DFT results

Within r2SCAN+rVV10, a 2-atom W cluster on monolayer MoS2 (lowest flat-lying form) is found to have a shortest W-W distance within the cluster of 2.42 Å, a shortest distance to a surface S atom of 2.21 Å, a net Bader charge on the cluster of 1.41 e, a net Hirshfeld spin moment on the cluster of 0.0 μB and an adhesion energy against the free cluster frozen in this shape (positive if bound) of 3.42 eV.
Within r2SCAN+rVV10, 3-atom W cluster on the Cu(100) surface (energetically preferred 3D or upright adsorption geometry) is found to have a shortest W-W distance within the cluster of 2.33 Å, a shortest distance to a surface Cu atom of 2.54 Å, a net Bader charge on the cluster of 0.65 e, a net Hirshfeld spin moment on the cluster of 0.5 μB and an adhesion energy against the free cluster frozen in this shape (positive if bound) of 6.92 eV.